crystal, symmetry, method, reflectance at a wavelength of 450 nm [%], reflectance at a wavelength of 550 nm [%], reflectance at a wavelength of 633 nm [%], reflectance at a wavelength of 650 nm [%]
Fe8As, I4/mmm, r2SCAN, 52, 56, 59, 59
ordered LaNiSb0.5P0.5, P-6m2, r2SCAN, 37, 43, 48, 46
Sr2AgAu4Sb3, P-4m2, r2SCAN+rVV10, 49, 49, 47, 46
HfTiSn, P63/mmc, r2SCAN, 50, 48, 49, 49
YbTaRu2, P4/mmm, r2SCAN, 51, 53, 55, 54
Ca3Ir3Ge8, C2/m, r2SCAN, 51, 53, 55, 55
Nb5Ru6Al, Immm, r2SCAN, 58, 59, 57, 57
Sc2SiSe, R-3m, r2SCAN, 37, 39, 44, 45